First-principles data

HSE06 on r2SCAN geometries run on amorphous InGaZnO4 (a-InGaZnO4), O atom (bonded to 3 In and 1 Zn; 3.36 Å from the defect) at an O vacancy (charge +2; the missing O was bonded to 1 In and 2 Ga; nearest metals In at 2.1 Å, Ga at 2.6 Å, Ga at 2.7 Å, Ga at 2.8 Å and Zn at 3.0 Å) (remark: such values missed their lab check; a learned potential made the glass; includes a lasting rearrangement of the glass) finished: ¹⁷O quadrupole coupling constant (C_Q) = -2.90 MHz